Compound; Symmetry; Method; Theoretical direct gap Eg^dir [eV]
Cu2ZnO4; I41/amd, No. 141; r²SCAN+U; 1.01